First-principles data

At the DFT (r2SCAN) level, the Ti3ZnAl2 (101) surface (No. 123) (10.8 Å thick film) shows a theoretical band gap of 0.0 eV.

At the DFT (PBEsol) level, the ordered In0.2Ga0.8P0.4Sb0.6 (11-20) surface (No. 160) (4.2 Å thick film) shows a theoretical band gap of 1.3 eV.

According to hybrid DFT (HSE06), the Pt2Pd4In (100) surface (No. 12) (8.6 Å thick film) has a theoretical band gap of 0.0 eV.

At the DFT (PBEsol) level, the Ti2RuAu (110) surface (No. 123) (4.3 Å thick film) shows a theoretical band gap of 0.0 eV.

At the HSEsol level, the D019 Ti3Sn (10-10) surface (5.1 Å thick film) shows a theoretical band gap of 0.0 eV.

According to WC, Pd4Cu5 (No. 139) has a theoretical band gap of 0.0 eV.

At the hybrid DFT (HSE06) level, the Nb4Ir5Zn (101) surface (No. 123) (8.5 Å thick film) shows a theoretical band gap of 0.0 eV.

According to hybrid DFT (HSE06), Ba2CaMgCd2P2As2 (Cm) has a theoretical band gap of 1.4 eV.

According to HSE03, Mg4AgIn5 (P4/mmm) has a theoretical band gap of 0.0 eV.

At the HISS level, a two-dimensional (2D) nanosheet of MoNCl3 (molybdenum nitride trichloride) (No. 2) (2-layer) shows a theoretical band gap of 3.3 eV.

According to hybrid DFT (HSE06), a slab model of the (110) surface of Pd4AuCu (≈12 Å thick, Au → Ag substitution at the outermost Au sites) has a theoretical band gap of 0.0 eV.

According to HSE12s, a slab model of the (110) surface of TmTl (≈11 Å thick, Tl → Hg substitution at the outermost Tl sites) has a theoretical band gap of 0.0 eV.

At the hybrid DFT (HSE06) level, the SrRh2Zn2 (100) surface (No. 139) (6.4 Å thick film) shows a theoretical band gap of 0.0 eV.

According to DFT (r2SCAN), TiMoGe4 (No. 22) has a theoretical band gap of 0.0 eV.

According to r²SCAN+rVV10, Pb4GeTe5 (I4) has a theoretical band gap of 1.1 eV.

At the DFT (LDA) level, the low-cristobalite aluminum phosphate (110) surface (10.2 Å thick film) shows a theoretical band gap of 5.2 eV. In experiments on bulk AlPO4 (phase not stated), the optical gap is 8.1 eV.